Simulation summary

Crystal & Case & Method & Remark & m_sph of the departing fragment at t = 15.21 fs [Bohr magnetons] & m_sph of the departing fragment at t = 31.55 fs [Bohr magnetons] & m_sph of the departing fragment at t = 48.88 fs [Bohr magnetons] & m_sph of the departing fragment at t = 71.79 fs [Bohr magnetons] & m_sph of the departing fragment at t = 101.95 fs [Bohr magnetons] & m_sph of the departing fragment at t = 137.74 fs [Bohr magnetons] \\
\hline
Cl-substituted a-HfO₂ that started with 6.7 OH per nm², with 6.7 Cl per nm² replacing OH & recoil ejection of HfCl from the surface, outward-normal kick to the whole HfCl group incl. shared ligands, 3 Hf-O, 3 Hf-Cl and 1 Cl-Hf bonds to the surface, Hf 3.66 Å below the highest atom, 1.19 nm² cell, 0 K, one trajectory, 15.38 eV recoil, departing fragment = kicked atoms plus ligands that stayed on them, minus any that broke away & r²SCAN molecular dynamics & may be off, as the trajectory didn't conserve energy well; a learned potential made the glass & 0.00 & 0.00 & 0.00 & 0.00 & 0.00 & 0.00 \\